Computed values

According to r2SCAN meta-GGA, Mg3Rh4Ga (space group P4/mmm) has a volume per atom of 14.4 Å³/atom.
According to OFR2, AlSi4Mo5 (space group P4/mmm) (remark: doubtful: it includes the strain energy of another functional's geometry) has a formation energy of -0.04 eV/atom.
At the PET-OMAD-S (machine-learned potential) level, MgHg2Te3 (space group P-3m1) shows an isotropic shear modulus μ (Hill approximation) of 11.55 GPa, a Hill Young's modulus EH of 32.06 GPa, an elastic tensor component C11 of 65.20 GPa, an elastic tensor component C12 of 37.65 GPa, an elastic tensor component C13 of 39.97 GPa and an elastic tensor component C33 of 63.62 GPa.
According to MACE-MPA-0 (machine-learned potential), Sr2CoPO6 (space group Fm-3m) has a volume per atom of 11.1 Å³/atom.